Simulation summary

## Sc$_{3}$Zn$_{3}$N in Fd$\bar{3}$m
r²SCAN results
r2SCAN λ⟨ω²⟩ with spin-orbit correction where applied: 206 meV²
ω$_{log}$: 23.3 meV

## YHf$_{2}$Ga$_{9}$ in P4/mmm
Eliashberg theory (on r2SCAN's linear response, with PBEsol's spin-orbit correction) results
r2SCAN λ⟨ω²⟩ with spin-orbit correction where applied: 115 meV²
r2SCAN logarithmically averaged phonon energy ħω_log, with the spin-orbit coupling correction if any: 12.1 meV

## MgHf$_{3}$N$_{4}$ in Pm$\bar{3}$m
Eliashberg theory (on r2SCAN's linear response, with PBEsol's spin-orbit correction) results
r2SCAN λ⟨ω²⟩ with spin-orbit correction where applied: 925 meV²
r2SCAN logarithmically averaged phonon energy ħω_log, with the spin-orbit coupling correction if any: 28.0 meV

## MoAl$_{12}$ in Im$\bar{3}$
r²SCAN results
r2SCAN λ⟨ω²⟩ with spin-orbit correction where applied: 264 meV²
ω$_{log}$: 25.8 meV